Formula	Case	Method	Remark	Isotropic ²⁷Al hyperfine coupling a [MHz]	Axial ²⁷Al hyperfine coupling b (A∥ = a + 2b) [MHz]
wurtzite aluminum nitride	Tc-on-Al substitution (TcAl), charge -1, spin 5/2, about C3v symmetry, nucleus: Al with 4 N at 1.84 to 1.90 Å, 3.15 Å from the atom with the most spin, mean of 3 alike	DD-PBE0 on HSE06 geometries	the isotropic part lacks core polarization	3.85	0.55